SiOCH, modeled as methylated amorphous SiO₂ with 2.8 Si-CH₃ and 1.4 OH per nm², thiophene adsorbed, 1.45 nm² cell by optB88-vdW//r2SCAN+rVV10 (remark: not checked against measurements; one patch of a glass that a learned potential made; the slab may have a lower form) → energy change on adsorption of the intact molecule (negative if bound) -0.72 eV
bare Ru(101̄0) slab, butanethiol adsorbed, 0.92 nm² cell by rev-vdW-DF2//r2SCAN+rVV10 (remark: this method missed its lab check on desorption; its electronic state is in doubt; r2SCAN+rVV10's magnetism here may be an artefact) → energy change on adsorption of the intact molecule (negative if bound) -2.08 eV
amorphous HfO₂ with 6.7 OH/nm², tetrakis(dimethylamido)hafnium adsorbed on a full inhibitor layer of hexanethiol (bound by HexSH + OH* → C6H13S* + H2O; 4.2 per nm²), less one molecule per cell,, 1.19 nm² cell by rev-vdW-DF2//r2SCAN+rVV10 (remark: not checked against measurements; one patch of a glass that a learned potential made; the reference layer relaxed to a lower form) → energy change on adsorption of the intact molecule (negative if bound) -0.69 eV
bare W(110) slab, tetrakis(dimethylamido)hafnium adsorbed on a full inhibitor layer of thiophene (bound by thiophene → C4H4S*; 2.7 per nm²), 1.48 nm² cell by r2SCAN+rVV10 (remark: not checked against measurements) → energy change on adsorption of the intact molecule (negative if bound) -0.99 eV
bare Mo(110) slab, MoCl5 adsorbed on a full inhibitor layer of pentanenitrile (bound by BuCN → C5H8N* + ½ H2; 2.6 per nm²), 1.54 nm² cell by r2SCAN+rVV10 (remark: not checked against measurements) → energy change on adsorption of the intact molecule (negative if bound) -2.44 eV
amorphous Al₂O₃ with 7.2 OH/nm², trimethylgallium adsorbed, 1.11 nm² cell by optB88-vdW//r2SCAN+rVV10 (remark: not checked against measurements; includes a surface proton's move; one patch of a glass that a learned potential made; the slab has a lower form) → energy change on adsorption of the intact molecule (negative if bound) -1.25 eV
pristine TiN(100), bis(ethylcyclopentadienyl)ruthenium adsorbed on a full inhibitor layer of acetic acid (bound by AcOH → C2H3O2* + ½ H2; 5.6 per nm²), less one molecule per cell,, 1.78 nm² cell by rev-vdW-DF2//r2SCAN+rVV10 (remark: not checked against measurements; its electronic state is in doubt) → energy change on adsorption of the intact molecule (negative if bound) -1.05 eV
bare Cu(111) slab, tetraisopropoxohafnium adsorbed, 1.48 nm² cell by rev-vdW-DF2//r2SCAN+rVV10 (remark: this method missed its lab check on desorption) → energy change on adsorption of the intact molecule (negative if bound) -1.39 eV
β-Si₃N₄(0001) surface with OH and NH densities of 6.0 and 6.0 nm⁻², respectively, acetic acid adsorbed, 1.50 nm² cell by ωB97M-V//r2SCAN+rVV10 (remark: not checked against measurements; the slab has a lower form) → energy change on adsorption of the intact molecule (negative if bound) -0.81 eV